Simulation summary

HI* → H* + I* on Si/Ti-terminated Ti5Si3(0001) by harmonic transition-state theory on optB88-vdW//rev-vdW-DF2 (remark: the same calculation in rev-vdW-DF2 missed its lab check on barriers; the program warned about an electronic state; the saddle is mainly another motion than the bond's breaking) → log10 of the forward rate constant in s⁻¹ (200 °C) 12.2, log10 of the forward rate constant in s⁻¹ (300 °C) 12.3, log10 of the forward rate constant in s⁻¹ (400 °C) 12.3, log10 of the backward rate constant in s⁻¹ (300 °C, per site at unit coverages) -16.9, log10 of the reaction probability per collision from the gas (300 °C) 0.0
α-quartz SiO2, Na_i-Ga_Si associate, charge +1, spin 1/2, about C1 symmetry, nucleus: Ga with 4 O at 1.75 to 1.97 Å, part of the defect, 1.97 Å from the atom with the most spin by DFT-HSE06 (remark: HSE06, which gave the structure, may spread the hole too far) → quadrupole coupling eQVzz/h of ⁶⁹Ga 57.0 MHz, field-gradient asymmetry η 0.65, net spin on the atom (in its Voronoi cell) -0.009 electrons, net s spin on the atom (in its PAW sphere) -0.004 electrons, net p spin on the atom (in its PAW sphere) -0.009 electrons
a-In–Ga–Zn–O with cation ratio In:Ga:Zn = 2:1:3, O atom (bonded to 4 In; 2.91 Å from the defect) at interstitial H (charge +1; as a hydroxyl; nearest metals Zn at 2.4 Å, Zn at 2.4 Å, In at 2.5 Å, In at 2.6 Å and In at 2.7 Å) by DFT-r2SCAN (remark: such values missed their lab check; a learned potential made the glass) → quadrupole coupling C_Q of ¹⁷O -0.83 MHz, field-gradient asymmetry η 0.73
the aqueous cleavage of the Si-N bond of Si(OH)3-NHSiH3 (a cluster model of silicon nitride) by HF, 1 further explicit water, etchant at 1 mol/L, associative path by LC-ωPBE-D3(BJ)/SMD//B3LYP-D4 (remark: this method missed its lab check) → Gibbs energy of the reactant complex relative to the separated reactants (25 °C) 24.9 kJ/mol, Gibbs energy of the first transition state relative to the separated reactants (Si-F forms, 25 °C) 63.3 kJ/mol, Gibbs energy of the intermediate relative to the separated reactants (adduct, 25 °C) -15.9 kJ/mol, Gibbs energy of the second transition state relative to the separated reactants (Si-N breaks, 25 °C) -4.9 kJ/mol, Gibbs energy of the product complex relative to the separated reactants (25 °C) -31.1 kJ/mol
Si2N2O [Cmc21], Fe_Si, total magnetic moment 4 μB for q = 0 and 5 μB for q = -1 by HISS (remark: such values missed their lab check) → emission width at 0 K (electron capture at charge 0) 0.69 eV
aqueous-phase conversion of [Rh(H2O)6]³⁺ to [Rh(C2H4NO2)(H2O)4]²⁺ by uptake of C2H4NO2⁻ and loss of 2 H2O, ligand, in any protonation state: glycinate by ωB97M-V/SMD//B3LYP-D4 with 12 explicit outer waters (remark: this method missed its lab check; the method's mean absolute error on like measurements is 2.5 log units; a structure keeps a stray imaginary mode) → log10 of the binding constant at 25 °C 18.1, standard Gibbs energy of reaction at 25 °C -103.4 kJ/mol
reaction 1/2 [Cu(iPr-amd)]2(g) → Cu(s) + 1/2 HiPr-amd(g) + 1/2 CH3CH(CH3)NC(CH3)NC(CH3)CH3(g), HiPr-amd: N,N'-diisopropylacetamidine, iPr-amd: N,N'-diisopropylacetamidinate by ωB97M-V with measured sublimation enthalpies (remark: this method missed its lab check) → reaction enthalpy at 298 K -0.06 eV
HfO2 [Pca21], Y_Hf-F_O associate, charge -1, spin 1/2, on the O site with 3 Hf at a mean 2.10 Å, about C1 symmetry, nucleus: Y with 7 O at 2.14 to 2.91 Å and 1 F at 2.36 Å, part of the defect, 3.88 Å from the atom with the most spin by r2SCAN on HSE06 geometries (remark: this charge is never the stable one; the electron may be partly the host's own) → net spin on the atom (in its Voronoi cell) 0.002 electrons
a-Al2O3 surface at a coverage of 7.2 OH/nm², band of the Al-O stretch of OH bonded to Al (one mode per cell) at the reacting site after the step O-H* + HfCl4 → O-HfCl3* + HCl, cell area 1.1 nm² by rev-vdW-DF2 (remark: not checked against measurements; one small patch, and a learned potential made the glass; other bonds also changed, which the equation doesn't show; the product may have lower forms) → infrared intensity (per cell, field normal to the surface) 6.5 km/mol
gas-phase ligand-exchange reaction Ti(CH3)Cl3 + BCl3 → TiCl4 + BCl2CH3 by transition-state theory with Eckart tunneling on r2SCAN-D4//ωB97X-D3(BJ) (remark: not checked against measurements) → log10 of the rate constant in cm³ molecule⁻¹ s⁻¹ (100 °C, high-pressure limit) -25.8, log10 of the rate constant in cm³ molecule⁻¹ s⁻¹ (200 °C, high-pressure limit) -23.6, log10 of the rate constant in cm³ molecule⁻¹ s⁻¹ (300 °C, high-pressure limit) -22.2, log10 of the rate constant in cm³ molecule⁻¹ s⁻¹ (400 °C, high-pressure limit) -21.1
Si(110), with one H on each top Si atom, band of the rock of CH3 bonded to Si (mixed with the antisymmetric Si-C stretch of CH3 bonded to Si; the 2nd highest in wavenumber of 3 such; 2 modes per cell) at the reacting site after the step Si-H* + SiMe3(NMe2) → Si-SiMe3* + HNMe2, 1.3 nm² cell by r2SCAN+rVV10 (remark: not checked against measurements; the product may have lower forms) → infrared intensity (per cell, field normal to the surface) 0.1 km/mol
N-decorated O vacancy near the SiO2/Si(001) interface in model 3, z = 0.4 Å into amorphous SiO2, with z = 0 at interface 1 by DFT-r2SCAN (remark: one site in one model; shallow levels aren't counted; the defect moves or rebonds away from this site; its rebonding leaves an atom further out short of a bond) → stable charge with the Fermi level at the VBM of Si 1 e, stable charge with the Fermi level at the CBM of Si 0.00 e
a shorted capacitor of polar (Pca21) Hf0.5Zr0.5O2 (001) between W(110) electrodes, 8 cation planes thick, ordered alloy, bcc W strained to fit the film, abrupt single-domain model, polarization counted from cubic fluorite, with Mo in place of all the outermost cations and 1 O added for each outermost cation at its top interface, at the bottom electrode by spin-polarized r2SCAN+rVV10 on geometries relaxed without spin (remark: the same calculation in r2SCAN+rVV10 missed its lab check; sensitive to spin; includes any change in the interface's bonding) → change in the electron barrier on polarization switching (pointing away from the electrode minus toward it) -0.46 eV
transition state for diffusion of O into the Si-terminated tetragonal WSi2(112) surface, Γ_O = 4.8 nm⁻² (4 atoms per cell), only the most weakly bound adatom displaced, between the most stable site 0–2.15 Å deep and the most stable site 2.15–4.3 Å deep by rev-vdW-DF2 → height of O above the clean surface's top atoms -3.08 Å, distance from O to the nearest Si 1.82 Å, distance from O to the nearest W 1.98 Å, distance from O to the nearest other O of the layer 3.43 Å, Bader charge of O -1.51 e
product complex of the gas-phase abstraction Rh(Me-amd)(CO)2 + F → Rh(CH3NC(CH3)NCH2)(CO)2 + HF, doublet; Me-amd: N,N'-dimethylacetamidinate by ωB97X-D3(BJ) → entropy at 298 K and 1 bar relative to the separated reactants -120.0 J/(mol K), total Hirshfeld charge on the first reactant's atoms 0.30 e, net spin population on the first reactant's atoms 1.00
H abstraction from cod, Cu(hfac)(cod)* → Cu(cyclo[CCH2CH2CHCHCH2CH2CH])(hfac)* + H*, on CH3CH(CH2)CH3-covered (1.6 nm⁻²) θ-CuAl2(001) terminated by Al, 1.83 nm² cell, cod: 1,5-cyclooctadiene, hfac: hexafluoroacetylacetonate by harmonic transition-state theory on optB88-vdW//rev-vdW-DF2 (remark: the same calculation in rev-vdW-DF2 missed its lab check on clean surfaces' barriers; the layer has a lower arrangement that the search missed; the barrier may be too high, as the path starts above the reactants' lowest state; the barrier may be too low, as DFT didn't follow the whole path; may be too fast, as any rise to the separated fragments isn't counted) → log10 of the reaction probability per collision from the gas (300 °C, if the layer doesn't block it) 0.0
a-In–Ga–Zn–O with cation ratio In:Ga:Zn = 1:2:1, O atom (bonded to 2 Ga and 1 Zn; 3.11 Å from the defect) at an O vacancy holding one H (charge +1; as H on metal; the missing O was bonded to 1 In and 2 Ga; nearest metals Ga at 1.7 Å, In at 2.7 Å, Ga at 2.9 Å, Ga at 3.0 Å and Zn at 3.1 Å) by DFT-r2SCAN (remark: not checked against measurements; a learned potential made the glass; without the cell's charged background, about 0.2 eV higher per unit of positive charge; with the core hole its sign may differ) → initial-state O 1s binding-energy shift (relative to its element's mean in the defect-free film) 0.29 eV, initial-state O 1s binding-energy shift (relative to the same atom without the defect) -0.19 eV
ZnO(0001) (wurtzite, hydroxylated, 5.6 bridging OH/nm²), surface Zn atom (bonded to 3 O, and to N of the adsorbate; 1.1 Å below the adsorbate-free surface's top heavy atom) beside the adsorbed product of the step O-Sn(iPr)(NMe2)2* + H2O → O-Sn(iPr)(NMe2)(OH)* + HNMe2 (earlier: Sn(iPr)(NMe2)3 binds at O-H and loses NMe2 as HNMe2), areal coverage of 0.92 per square nanometer by r2SCAN ΔSCF on r2SCAN+rVV10 geometries (remark: its lab check passed, but had no case like this; the slab has an unscreened polarization field; the product may have lower forms) → final-state (screening) part of the Zn 2p3/2 shift (relative to the substrate's own line) 0.00 eV
oxygen vacancy with added fluorine near the interface between Al2O3 and (001) germanium, d = 0.4 Å from interface 1 (upper Ge(001)/a-Al2O3 interface) into amorphous Al2O3 by DFT-r2SCAN (remark: one site in one model; one charge is only metastable; includes a wider rearrangement of the stack; the same calculation in HSE06 missed its lab check) → transition level above valence band of Ge (-2/-3) 0.53 eV
incoming H atom adsorbed on Mo(321) with 3.0 (CH3)3CN per nm² already on the surface, surface cell area 1.67 nm² by RPBE//rev-vdW-DF2 (remark: the same calculation in rev-vdW-DF2 missed its lab check on clean surfaces; the layer has a lower arrangement that the search missed; the search may have missed a lower arrangement of the layer) → formation energy (against H2(g)) -0.72 eV
isolated Al atom adsorbed on 1L-WSe2 at +1.5% biaxial strain by HSE06+D3(BJ)//r2SCAN+rVV10 (remark: the same calculation in r2SCAN+rVV10 missed its lab check on metal adatoms; the program warned about an electronic state; may depend on the cell and k-mesh) → adsorption energy from the free atom (negative if bound) -1.251 eV
HCl adsorbed on Si-terminated IrSi(011) (axes b < a < c) precovered with 5.1 OH per nm², surface cell area 1.57 nm² by r2SCAN+rVV10//rev-vdW-DF2 (remark: the same calculation in rev-vdW-DF2 missed its lab check on clean surfaces) → adsorption energy (negative if bound) -0.50 eV, change in adsorption energy from the clean surface (positive if weaker) -0.11 eV
Ruddlesden-Popper-type Ba3Hf2O7, (001) film at -2% biaxial strain, space group Ccce, the ideal Ruddlesden-Popper cell's axes a ≤ b by DFT (LDA) (remark: the same calculation in PBEsol on the r2SCAN+rVV10 structure missed its lab check) → optical permittivity along a 4.56, optical permittivity along b 4.56, optical permittivity along c 4.60
4H-SiC(000-1) (top C atoms each bonded to one H) after replacing 1.0 H/nm² with I, 0.98 nm² surface cell by r2SCAN+rVV10 (remark: on the hexagonally stacked one of this polytype's two terraces; this method missed its lab check on level shifts) → shift of the vacuum level from the unmodified surface (against the potential deep in the slab) 0.48 eV
HCOOH adsorbed on Ru(0001) with an O precoverage of 9.8 nm⁻², surface cell area 1.02 nm² by rev-vdW-DF2 → net Bader charge on the adsorbate 0.04 e, work function change on adsorption -0.77 eV, highest harmonic wavenumber of the adsorbate 3073 cm-1
the aqueous cleavage of the Ge-O bond of Ge(OGeH3)(OH)2-OGeH3 (a cluster model of GeO2) by acid hydrolysis with H3O⁺, 3 further explicit waters, etchant at 1 mol/L, associative path by ωB97M-V/C-PCM//B3LYP-D4 (remark: this method missed its lab check; in ωB97M-V/SMD it lies below a neighboring minimum, so is no barrier from that side; probably too high, as the hydronium must stay beside the bond) → Gibbs energy of the second transition state relative to the separated reactants (H transfer, 25 °C) 44.2 kJ/mol
2H-WS2 (P63/mmc) with Se on 6.25% of the S sites (2.3×10²¹ cm⁻³), bulk layered crystal, periodic array of neutral dopants, at the undoped r2SCAN+rVV10 lattice, no spin-orbit coupling by LAK on r2SCAN+rVV10 geometries (remark: not checked against measurements) → shift of the valence band edge on doping (aligned at the host's cores) 0.002 eV, spectral weight kept by the valence band edge 100 %, share of the valence band edge on Se 1.5 %, shift of the conduction band edge on doping (aligned at the host's cores) -0.020 eV, spectral weight kept by the conduction band edge 99 %, share of the conduction band edge on Se 3.3 %
gaseous AsMe2(OtBu), name: (tert-butoxy)dimethylarsine by B2GP-PLYP-D3(BJ)//ωB97X-D3(BJ) (remark: not checked against measurements) → vertical ionization energy 8.46 eV, adiabatic ionization energy 7.88 eV
gas-phase abstraction reaction between Rh(Me-amd)(CO)2 and fluorine atoms producing Rh(CH3NC(CH3)NCH2)(CO)2 plus HF, Me-amd: N,N'-dimethylacetamidinate by PW6B95-D3(BJ)//ωB97X-D3(BJ) (remark: the same calculation in ωB97M-V missed its lab check on activation energies; a lower saddle may exist) → activation enthalpy at 298 K (from separated reactants, doublet path) -132.8 kJ/mol
W diffusion along the Σ3 (111)[1-10] symmetric tilt grain boundary in fcc Rh by DFT-r2SCAN (remark: this method missed its lab check) → migration barrier of the pair of substitutional W and a vacancy on Rh sites (along [1-10]) 2.24 eV, migration barrier of the pair of substitutional W and a vacancy on Rh sites (along [11-2]) 2.24 eV
α-AlF3(11-20), ligand transfer F* + SiHCl(CH3)2 → Cl* + SiHF(CH3)2, which hands Cl to a top Al atom (originally bonded to 5 F), 1.39 nm² surface cell by HSE06-D3(BJ)//r2SCAN+rVV10 (remark: not checked against measurements; the ligand ends on another atom) → reaction energy (from the separated reactants to the separated products) -0.12 eV, desorption energy of the gaseous product 0.56 eV
gaseous Y(C9H15O2)3(phen) (C9H15O2 has SMILES CC(C)C(=O)C=C([O-])C(C)C), corresponding to a hypothetical crystal of space group P21/c with a primitive cell of 4 formula units, packed as in the Dy analogue by rev-vdW-DF2 → dipole moment 6.33 D, mean Y-O bond length 2.309 Å, mean Y-N bond length 2.574 Å